Computed values

Ga15AlSn7SiO40 in Pm was studied in r²SCANh, where its net magnetic moment equals 0.0 μB per atom.

Within r²SCAN+rVV10, hexagonal alpha-aluminium sulfide is found to have a density of 2.33 g/cm³, an energy above competing phases of 18 meV/atom and a cohesive energy of 4.58 eV/atom. As measured, it has a density of 2.32 g/cm³ (single crystal) and a cohesive energy of 4.59 eV per atom (heats of formation).

Within r²SCAN+rVV10, an interstitial H atom in cubic BiPb3Te4 in #221 is found to have a volume that one added H atom takes up of 2.4 Å³ and a change of the cell's net moment with one H atom added of 0.00 μB.

SrBi2B4O10 in P-1 was studied in DFT-HSE06, where its calculated band gap equals 5.0 eV.

The (1 0 1) face of tetragonal CdGeN2 (cadmium germanium nitride) in #122 was studied in r²SCAN+rVV10 (remark: may be polar), where its surface energy equals 2.3 J/m².

Within r²SCAN+rVV10, rhombohedral In2MgSe2S2 in #166 is found to have a binding energy of a hydrogen-like donor of 25.4 meV, an orbital radius of a hydrogen-like donor of 28.5 Å and a static permittivity that screens a point charge of 10.0.

hexagonal PbInNb16Si6C8 in #187 was studied in DFT-r2SCAN, where its net magnetic moment equals 0.0 μB per atom.

Within DFT-r2SCAN, orthorhombic Zn2GaO5B in #55 is found to have a density of 5.64 g/cm³, an energy above competing phases of 35 meV/atom and a cohesive energy of 4.94 eV/atom.

monoclinic Sc2CuLiSe4 in #6 was studied in r²SCAN+rVV10, where its density equals 4.64 g/cm³, its energy above competing phases equals 38 meV/atom and its cohesive energy equals 4.64 eV/atom.

orthorhombic TaGe2 (tantalum digermanide) in #70 was studied in DFT-r2SCAN, where its bulk modulus equals 155 GPa.

trigonal Hf2NI2 in #165 was studied in r²SCAN+rVV10, where its density equals 9.30 g/cm³, its energy above competing phases equals 254 meV/atom, its cohesive energy equals 5.32 eV/atom and its states at Fermi level equals 0.29 per eV per atom.

the (2 1 3) tetragonal ReW4B2P surface in #140 was studied in DFT-r2SCAN, where its surface energy equals 2.2 J/m².